DFT results

Q: What does r2SCAN meta-GGA give for a substitutional barium impurity at the hafnium site paired with the hydrogen interstitial (Ba_Hf–H_i) in monoclinic HfO2 (P21/c) (total magnetization (μB): 1 for q = -2, 0 for q = -3) (remark: one charge is never the lowest (negative U); such values missed their lab check)?
A: The Franck–Condon shift dFC in charge state -2, from the geometry of charge state -3 is 1.18 eV, the S (q = -2, from the q = -3 geometry) is 40, the ħΩ (charge -2, -2/-3 configuration coordinate) is 25 meV, the Franck–Condon shift dFC in charge state -3, from the geometry of charge state -2 is 1.80 eV, the S (q = -3, from the q = -2 geometry) is 55 and the ħΩ (charge -3, -2/-3 configuration coordinate) is 29 meV.

Q: What does r2SCAN meta-GGA give for substitutional Nb on the Ni site in amorphous Ni50Ta50 (site-averaged) (remark: not checked against measurements; a learned potential made the glass; only 2 sites gave a value)?
A: The substitution energy relative to bulk Nb and bulk Ni is 1.13 eV.

Q: What does r²SCAN on r²SCAN+rVV10 geometries give for an N atom (in C6H18N3Sn; bonded to 2 C and Sn, and to Si of the surface; N-C 1.49 Å, N-Sn 2.30 Å, N-surface Si 1.89 Å) of reacted Sn(NMe2)4 (split into C6H18N3Sn (on Ni and Si) and C2H6N (on Si)) on clean NiSi(010) surface (indexed in Pnma with b as the shortest axis) (adsorption density 0.44 nm⁻²) (remark: the thin slab distorts; the surface is metastable, as it has a lower form; other products may be lower)?
A: The ground-state Bader charge of N is -1.46 e, the final-state Bader charge of N, including the core-hole charge is -1.30 e and the number of electrons gained by the adsorbate on core-hole formation from Bader analysis, which overestimates the charge transfer is 0.50.

Q: What does r²SCAN+rVV10 give for a substitutional antimony impurity at the selenium site (SbSe) in rock-salt PbSe?
A: The shortest Sb–Pb separation, defect charge -1 is 2.98 Å and the off-center distance of the Sb dopant, charge state -1 is 0.05 Å.

Task: estimate the r²SCAN+rVV10 result for the reaction Ti-O + HBr → Ti-Br + H-O of one molecule with one Ti-O bond in amorphous TiO2 (at one 1.77 Å bond picked as typical, with the attacked Ti bonded to 6 O, and the leaving O to 2 Ti at an angle of 155° to the bond, in the product) (remark: a learned potential made the glass; other bonds change too; the molecule splits at another bond first; the attacked bond doesn't fully break).
Answer: distance between the attacked Ti and the leaving O 1.98 Å, interatomic distance from the attacked Ti center to the Br of the reacting molecule 2.57 Å, separation between the incoming molecule's Br and the transferred H 3.52 Å and internuclear distance r from the migrating H to the leaving-group O 1.00 Å

Task: estimate the HSE06 hybrid DFT result for the hydrogen interstitial paired with the oxygen interstitial (H_i–O_i) in 4H-SiC (μ_tot(q = 0) = 1 μB, μ_tot(q = -1) = 0 μB, q = -1 in a metastable atomic configuration) (remark: one charge is never the lowest (negative U); one charge would lose its carrier to a band; such barriers missed their lab check, and real ones can be far lower).
Answer: classical electron capture barrier at charge 0 from the configuration coordinate diagram 0.16 eV

Q: What does r²SCAN on HSE06 geometries give for a substitutional fluorine impurity at the oxygen site paired with an oxygen vacancy (FO–VO) in θ-Al2O3 (C2/m) (charge 0, spin 1/2, on the O site with 3 Al at a mean 1.83 Å and the O site with 3 Al at a mean 1.79 Å, about C1 symmetry, nucleus: O with 3 Al at 1.78 to 1.84 Å, 3.39 Å from the atom with the most spin)?
A: The ¹⁷O quadrupole coupling constant is 2.54 MHz and the spin-up minus spin-down electron count in the atom's Voronoi cell is 0.032 electrons.

Task: estimate the r2SCAN meta-GGA result for a Ga atom (neighbours O at 1.83, 1.87 and 1.88 Å; H at 1.60 Å; nearest metal Ga at 3.04 Å; 1.6 Å from the defect) at an O vacancy holding one H (charge -1; as H on metal; the missing O was bonded to 1 In, 1 Ga and 1 Zn; nearest metals Ga at 1.7 Å, In at 2.0 Å, Zn at 2.2 Å, Ga at 3.2 Å and Ga at 3.7 Å) in a-In–Ga–Zn–O with cation ratio In:Ga:Zn = 1:4:1 (remark: not checked against measurements; a learned potential made the glass; metals trap two of the electrons, and in HSE06 such forms are almost never as stable as charge +1; without the cell's charged background, about 0.2 eV higher per unit of positive charge; with the core hole its sign may differ).
Answer: initial-state Ga 1s binding energy relative to the average for gallium in the defect-free film 0.42 eV and initial-state gallium 1s core-electron binding energy minus that of the same atom without the defect 0.35 eV

Task: estimate the rev-vdW-DF2 result for C2H6 on the (100) surface of iridium (remark: this method missed its lab check on binding energies).
Answer: G_ads (harmonic), 10 Pa, 200 °C 0.65 eV, G_ads (harmonic), 10 Pa, 300 °C 0.84 eV and G_ads (harmonic), 10 Pa, 400 °C 1.03 eV

Task: estimate the HSE06 on r²SCAN+rVV10 geometries result for polar Pca2₁ HfO2 with cation-site fractions of 6.25% Y and 6.25% Nb (in-plane lattice fixed to the polar phase's (001) plane at +2% biaxial strain, most stable orientation of this phase, one Hf28Y2Nb2O64 special quasirandom structure) (remark: not checked against measurements).
Answer: relative energy (polar Pca2_1 film = 0) -10.0 meV per formula unit

Q: What does r²SCAN with semicore states give for a Zn atom (bonded to 4 O at 1.92 to 2.09 Å) in a-In–Ga–Zn–O with cation ratio In:Ga:Zn = 1:2:1 (defect-free, melt-quenched sample 7) (remark: such values missed their lab check; a learned potential made the glass)?
A: The C_Q(⁶⁷Zn) is -23.5 MHz.

Task: estimate the PBEsol on rescaled r²SCAN geometries result for an unsupported 0.66-nm-thick nanosheet with (100) faces, made of TaN (Fm-3m) (3-layer slab) (remark: not checked against measurements).
Answer: energy ΔE above the bulk crystalline phase (T = 0 K) 0.313 eV atom⁻¹ and energy relative to bulk, normalised to the nominal surface area (T = 0 K) 1.57 J m⁻²

Q: What does ωB97M-V/SMD//B3LYP-D4 give for the first transition state in the aqueous cleavage of the Sn-O bond of Sn(OH)3-OSn(OH)3 (a cluster model of SnO2) by HF2⁻ (3 further explicit waters, etchant at 1 mol/L, a path on which the metal first binds the new group; at this point: Sn-F forms and H transfer)?
A: The Wiberg bond index of the Sn–O bond to the leaving group is 0.36 and the Wiberg index of the developing Sn···F bond is 0.16.

Q: What does PBEsol on HSE06 geometries give for an O vacancy (charge +2; 3.0 Å into the orthorhombic Hf0.5Zr0.5O2 from the interface; nearest its centre are O at 2.2 Å, O at 2.2 Å and Hf at 2.3 Å) in a stack of o-Hf0.5Zr0.5O2(100)/a-SiO2 heterostructure (remark: atoms' shifts narrowly missed their lab check; one small model of the interface; the alloy is an ordered stand-in)?
A: The defect-induced O 1s core-level binding energy shift (initial-state approximation, single atom at 2.2 Å from the defect centre, lower-valued of 2 groups there) is 0.33 eV, the defect-induced O 1s BE shift without final-state effects (one atom 2.2 Å from the defect center, higher signed value of the 2 site types there) is 0.75 eV, the defect-induced initial-state Hf 4f core-level shift for one atom 2.3 Å from the defect center is 0.31 eV, the defect-induced initial-state Zr 3d core-level shift for one atom 2.4 Å from the defect center is 0.38 eV, the defect-induced O 1s core-level binding energy shift (initial-state approximation, single atom at 2.4 Å from the defect centre, lower-valued of 2 groups there) is 0.27 eV and the defect-induced O 1s BE shift without final-state effects (one atom 2.4 Å from the defect center, higher signed value of the 2 site types there) is 0.42 eV.

Q: What does DD-PBE0 on HSE06 geometries give for a substitutional gallium impurity at the indium site paired with a substitutional nitrogen impurity at the oxygen site (GaIn–NO) in bixbyite In2O3 (Ia-3) (charge 0, spin 1/2, on the In site with 6 O at a mean 2.19 Å, about C1 symmetry, nucleus: In with 6 O at 2.13 to 2.23 Å, 4.19 Å from the atom with the most spin) (remark: the isotropic part lacks core polarization)?
A: The isotropic hyperfine coupling constant a_iso for ¹¹⁵In is -14.0 MHz and the axial hyperfine parameter b for indium-115 (with A∥ = a + 2b) is 0.73 MHz.

Q: What does rev-vdW-DF2 give for CH3N(C)CHCO(ads) → CH3N(C)CH(ads) + CO(ads) on Co(0001) (remark: this method missed its lab check)?
A: The reaction barrier measured from the adsorbed reactant is 0.65 eV.

Task: estimate the ωB97X-D3(BJ) result for the transition state of the gas-phase ligand exchange SiHF3 + AlH3 → SiH2F2 + AlH2F (singlet path).
Answer: modulus of the imaginary frequency ω‡ 100 1/cm, length of the additional Si-Al bond between the two reactants 2.73 Å, order of the additional silicon-aluminum bond between the two reacting species from Mayer analysis 0.20 and Hirshfeld partial charge summed over the first reactant's atoms -0.08 e

Task: estimate the HSE06 on r²SCAN geometries result for a Ga atom (bonded to 4 O; 3.66 Å from the defect) at an O vacancy (charge 0; the missing O was bonded to 2 Ga; nearest metals Ga at 1.6 Å, Ga at 1.7 Å, Ga at 2.6 Å, In at 3.3 Å and In at 3.5 Å) in amorphous InGaO_x (In/Ga = 1/2) (remark: such values missed their lab check; a learned potential made the glass; the sign means little, as η is near 1).
Answer: C_Q (e²qQ/h) of ⁷¹Ga -14.0 MHz

Q: What does r2SCAN meta-GGA give for an interface-adjacent O vacancy for o-Hf0.5Zr0.5O2(100) on a-Al2O3 (3.4 Å into the amorphous Al2O3 from interface 1, at a site bonded to 3 Al, Fermi level at the VBM of orthorhombic Hf0.5Zr0.5O2, against O2 molecules) (remark: one site in one model; the defect moves or rebonds away from this site; a lower structure may be missing; not checked against measurements)?
A: The formation energy (q = +2) is -1.59 eV.

Task: estimate the r2SCAN meta-GGA result for interstitial O in HfZrO4 (Pc) (net spin 1 μB at charge -1 and 0 μB at charge -2) (remark: one charge is never the lowest (negative U); such barriers missed their lab check, and real ones can be far lower).
Answer: classical electron capture barrier at charge -1 from the configuration coordinate diagram 0.49 eV

Task: estimate the RPBE//rev-vdW-DF2 result for N2H4* → 2 NH2* on CH3-precovered Ru(0001) (5.9 CH3/nm²) (in-plane cell area 1.02 nm²) (remark: any barrier to entering the layer is left out).
Answer: ETS − E(gas-phase reactant) 0.03 eV

Q: What does transition-state theory with Eckart tunneling on r²SCAN-D4//ωB97X-D3(BJ) give for the gas-phase ligand exchange SiH2F2 + SiH4 → SiH3F + SiH3F (remark: not checked against measurements)?
A: The log10 of the high-pressure-limit rate constant (cm³ molecule⁻¹ s⁻¹) at 100 °C is -35.5, the log10 of the high-pressure-limit rate constant (cm³ molecule⁻¹ s⁻¹) at 200 °C is -30.7, the log10 of the high-pressure-limit rate constant (cm³ molecule⁻¹ s⁻¹) at 300 °C is -27.5 and the log10 of the high-pressure-limit rate constant (cm³ molecule⁻¹ s⁻¹) at 400 °C is -25.3.

Q: What does DFT (PBEsol) give for the band of the bend of CH bonded to two C and two Mo (the 7th highest in wavenumber of 7 such; 3 modes per cell) at the reacting site before the step C5H5* + H* → CpH (earlier: CpH dissociates at a bond to H) on Mo(110) (clean) (in-plane cell area of 1.1 nm²) (remark: such values missed their lab check in r2SCAN+rVV10)?
A: The intensity-weighted harmonic frequency ΣI_iω_i/ΣI_i is 745 1/cm.

Task: estimate the r²SCAN+rVV10//rev-vdW-DF2 result for CH3CH2I adsorbed on Rh(111) already carrying 9.9 CO adsorbates per square nanometre (in-plane cell area 1.01 nm²) (remark: the same calculation in rev-vdW-DF2 missed its lab check on clean surfaces; the slab's lower magnetic state isn't used).
Answer: adsorbate binding energy (negative = attractive) -1.18 eV and ΔE_ads relative to the clean surface (positive = weaker adsorption) 0.38 eV

Task: estimate the r2SCAN meta-GGA result for Sn_C at the 30° Shockley partial in C (Fd-3m) (Burgers vector 1/6⟨112⟩, line along ⟨110⟩, glide plane (111), core structure: glide set, with its core atoms paired along the line, one defect per 10.1 Å of line) (remark: this method missed its lab check in Si).
Answer: binding energy to the dislocation in charge state 0 (positive = attractive) 3.38 eV

Q: What does optB88-vdW on rev-vdW-DF2 geometries give for an ordered monolayer of the phosphonic acid C10H6F17O3P (R-PO(OH)2 → RPO3H* + ½ H2, R = 1H,1H,2H,2H-perfluorodecyl) on bare Re(0001) (remark: this kind of calculation missed its lab check)?
A: The surface density that minimises the energy per adsorbed molecule (2.54, 3.05 and 3.81 compared) is 3.81 molecules/nm².

Task: estimate the DD-RSH-CAM result for the nickel interstitial (Ni_i) in Zn4SeS3 (P-43m) (alloy with an ordered atomic arrangement) (remark: a lower state may be missing; a further charge may be stable; this method missed its lab check).
Answer: highest stable charge state 2 e and lowest stable defect charge state 0.00 e

Q: What does optB86b-vdW give for two-layer CdCl2 in parallel orientation (bottom layer AbC, top layer BcA) (stacking written from the bottom layer up, anion sites capitalized) (remark: not checked against measurements)?
A: The energy difference ΔE from the AbC AbC configuration is 0.29 meV per unit cell, the vertical distance between the nearest atomic planes of adjacent layers is 2.967 Å, the interlayer shear frequency ωS in the rigid-layer model is 16.3 1/cm and the rigid-layer LBM frequency is 32.3 1/cm.

Q: What does HSE06 ΔSCF on r²SCAN geometries give for an O atom (of a hydroxyl; neighbours Zn at 2.03 Å (which has 4 O), In at 2.08 Å (5 O); H at 0.973 Å; 0.97 Å from the defect) at an O vacancy holding two H (charge +2; as one H on metal and a hydroxyl; the missing O was bonded to 2 In and 1 Zn; nearest metals In at 1.8 Å, Zn at 2.5 Å, Zn at 2.7 Å, In at 2.8 Å and Zn at 3.2 Å) in a-In–Ga–Zn–O with cation ratio In:Ga:Zn = 2:1:2 (remark: a learned potential made the glass; the structure isn't a minimum in HSE06; includes a lasting rearrangement of the glass; without the cell's charged background, about 0.2 eV higher per unit of positive charge)?
A: The O 1s core-level binding energy shift relative to the O average in the defect-free film is 1.44 eV.

Q: What does optB88-vdW//rev-vdW-DF2 give for the reaction Mo(NH3)Cp2* → Mo(NH2)Cp2* + H* on Mo/N-terminated β-Mo2N(001) (remark: this method puts whole depositions too far uphill; an adsorbate's ring lies on the surface, and has nearly left its metal)?
A: The ΔEr (each adsorbed species calculated separately) is -0.77 eV.

Q: What does r²SCAN ΔSCF give for an O atom (neighbours Ga at 1.89 Å (which has 4 O), Ga at 1.90 Å (4 O), Ga at 2.00 Å (5 O)) in amorphous Ga-Zn oxide (Ga:Zn = 2:1) (defect-free, quenched sample 7) (remark: not checked against measurements; a learned potential made the glass)?
A: The O 1s core-level binding energy shift relative to the O average in the defect-free film is 0.72 eV.

Q: What does optB88-vdW//rev-vdW-DF2 give for cleavage of nitrogen from surface-bound CH3N, with CH3 and N both staying adsorbed, on NiAl(100) terminated by aluminum (remark: the same calculation in rev-vdW-DF2 missed its lab check)?
A: The reaction barrier measured from the adsorbed reactant is 1.73 eV.